## SnIn₂Au₆Sb [Pmm2, #25]
DFT (r2SCAN) results
formation energy: -0.01 eV per atom

## Y₃C₂ [R-3m, #166]
DFT-PBEsol results
formation energy: -0.32 eV per atom